Task: estimate the r2SCAN+SOC result for holes in Sr3Ca2Si2N6 (C2/c).
Answer: Seebeck coefficient at 600 K (doping 1e+18 per cm³) 659 μV/K, Seebeck coefficient at 600 K (doping 1e+19 per cm³) 461 μV/K, Seebeck coefficient at 600 K (doping 1e+20 per cm³) 268 μV/K and Seebeck coefficient at 600 K (doping 1e+21 per cm³) 106 μV/K

Q: What does r²SCAN give for Al2O10Rb2Si3 (#43)?
A: The largest Pockels coefficient is 1.60 pm/V, the largest n3r is 5.74 pm/V and the largest n3r over the permittivity along the field is 0.80 pm/V.

Q: What does r2SCAN+U give for BaF5Ni (#19) (300 K)?
A: The lattice thermal conductivity (a) is 1.5 W/(m K), the lattice thermal conductivity (b) is 1.6 W/(m K) and the lattice thermal conductivity (c) is 1.6 W/(m K).

Task: estimate the r2SCAN+rVV10 result for Ag3NbTe4 (#215).
Answer: volume 31.8 Å³ per atom